First-principles data

Task: estimate the CCSD(T)//PBE0-D3(BJ) result for the gas-phase reaction cyclo[C(CH2CH3)(SiH3)CHCHCHCH] → EtCp + SiH3 (remark: not checked against measurements).
Answer: reaction enthalpy at 298 K 281.9 kJ/mol